DFT results

PBEsol (partly with r²SCAN force constants) + T-matrix and Boltzmann transport gives H at an interstitial site (H_{i}) in β-Si3N4 [P63/m] (charge state +1, free-carrier scattering neglected, defect concentration 1 × 10²⁰ cm⁻³, directionally averaged) (remark: the same calculation in r2SCAN missed its lab check on dopants that give free carriers; the defect's scattering is probably a little low; this method makes the pure crystal's conductivity far too high) a defect contribution to the thermal resistivity at room temperature of 0.98 m K/kW.

r²SCAN+rVV10 gives a slab model of the orthorhombic Pca21 Hf0.5Zr0.5O2 (111) surface (free-standing, 5 cation layers) (polar axis c, Hf and Zr in alternate planes, at +1.5% biaxial strain, with 1 × (OH⁻ added on the positive face and H⁺ added on the negative face) per 47 Å² cell) (remark: the same calculation in HSE06 missed its lab check; sensitive to the arrangement of H; the k-mesh can miss a band edge) an IP (bulk VBM, P⁺ surface) of 6.99 eV and an ionisation energy I from bulk Ev at the surface with negative bound charge of 6.30 eV.

r²SCAN+rVV10//rev-vdW-DF2 gives the reaction of adsorbed Al(CH3CH(CH2)CH3)2 with adsorbed RhF6 to give adsorbed Al(CH3CH(CH2)CH3)2F and RhF5 on the Al/Rh-terminated (110) surface of RhAl (remark: this method puts whole depositions too far uphill) a reaction energy E_rxn, non-interacting separate adsorbates of -4.13 eV.

harmonic transition-state theory on optB88-vdW//rev-vdW-DF2 predicts that the surface reaction SiF3I* → SiF2I* + F* on the Ni-terminated δ-Ni2Si(100) surface (axes b < a < c) (remark: the same calculation in rev-vdW-DF2 missed its lab check on barriers; a bond is so stretched that an adsorbate may be little more than its pieces; DFT didn't follow the whole path) has a common logarithm of the rate constant of the back reaction in s⁻¹ per site, at 300 °C and unit coverages of -1.4.